Simulation summary

formula & space group & system & functional & nearest-neighbour Ru–Si distance, charge state +1 [Å] \\
\hline
GeSi3 & P-4m2 & interstitial Ru, an ordered alloy & HSE & 2.43 \\